Calculated properties

3C-SiC (F-43m), Ag on Si's site, 3C polytype, charge -2, spin 1/2, about C3v symmetry, nucleus: C with 4 Si at 1.87 to 1.90 Å, 6.4 Å from the atom with the most spin, mean of 3 alike; PBEsol on HSE06 geometries (remark: a mean over unlike nuclei or directions); carbon-13 contact hyperfine coupling: 10.1 MHz; ¹³C anisotropic hyperfine parameter b (A∥ = a + 2b): 1.53 MHz; site spin magnetisation (Voronoi-cell integration): 0.015 electrons
cubic diamond (C), substitutional Pt (Pt_C), charge -2, spin 1, about C3v symmetry, nucleus: C with 4 C at 1.48 to 1.56 Å and 1 Pt at 2.52 Å, 2.52 Å from the atom with the most spin, mean of 3 alike; DD-PBE0 on HSE06 geometries (remark: the ground state is unsure); carbon-13 contact hyperfine coupling: 7.00 MHz; ¹³C anisotropic hyperfine parameter b (A∥ = a + 2b): 0.56 MHz; site spin magnetisation (Voronoi-cell integration): 0.021 electrons
β-Ga2O3 (C2/m), C interstitial defect (C_i), charge +1, spin 1/2, about C1 symmetry, nucleus: C with 2 O at 1.34 to 1.40 Å and 1 Ga at 1.89 Å, part of the defect and with the most spin; r2SCAN on HSE06 geometries (remark: this charge is never the stable one; in a test radical the isotropic part was over 25% off the all-electron value); carbon-13 contact hyperfine coupling: 176 MHz; ¹³C anisotropic hyperfine parameter b (A∥ = a + 2b): 77.2 MHz
HfZrO4 (Pc), C on O's site next to Ti on Hf's site, polar orthorhombic phase, Hf and Zr in alternate (001) planes, charge +1, spin 1/2, on the O site with 2 Hf and 1 Zr at a mean 2.11 Å, about C1 symmetry, nucleus: C with 1 O at 1.38 Å, 1 Ti at 2.02 Å, 1 Hf at 2.29 Å and 2 Zr at 2.59 to 2.94 Å, part of the defect and with the most spin; r2SCAN on HSE06 geometries (remark: this charge is never the stable one; in a test radical the isotropic part was over 25% off the all-electron value); carbon-13 contact hyperfine coupling: 90.1 MHz; ¹³C anisotropic hyperfine parameter b (A∥ = a + 2b): 56.4 MHz
wurtzite AlN (P63mc), B on Al's site next to C on N's site, charge +2, spin 1/2, about Cs symmetry, nucleus: C with 1 N at 1.53 Å, 1 B at 1.54 Å and 2 Al at 2.33 Å, part of the defect and with the most spin; r2SCAN on HSE06 geometries (remark: in a test radical the isotropic part was over 25% off the all-electron value); carbon-13 contact hyperfine coupling: 129 MHz; ¹³C anisotropic hyperfine parameter b (A∥ = a + 2b): 61.8 MHz
h-BN, C–N complex (C_B–N_B), at the measured lattice, charge 0, spin 1/2, about C1 symmetry, nucleus: C with 3 N at 1.28 to 1.42 Å, part of the defect, 2.89 Å from the atom with the most spin; PBEsol on HSE06 geometries; carbon-13 contact hyperfine coupling: 5.31 MHz; ¹³C anisotropic hyperfine parameter b (A∥ = a + 2b): 4.41 MHz; site spin magnetisation (Voronoi-cell integration): 0.040 electrons
diamond-cubic Ge (Fd-3m), C–N complex (C_Ge–N_Ge), at the measured lattice, charge -2, spin 1/2, about C1 symmetry, nucleus: C with 1 N at 1.24 Å and 2 Ge at 2.05 to 2.10 Å, part of the defect, 4.3 Å from the atom with the most spin; PBEsol on HSE06 geometries (remark: probably depends on the cell's size); carbon-13 contact hyperfine coupling: 2.87 MHz; ¹³C anisotropic hyperfine parameter b (A∥ = a + 2b): -0.14 MHz; site spin magnetisation (Voronoi-cell integration): 0.003 electrons